Q: What does PBE0 give for ZrTiS<sub>4</sub> (No. 12)?
A: The calculated minimum direct band gap is 2.246 eV.

Q: What does MGGAC give for Sc<sub>2</sub>Si<sub>4</sub>O<sub>11</sub> (No. 2) (pressure: 6 GPa)?
A: The calculated minimum direct band gap is 4.992 eV.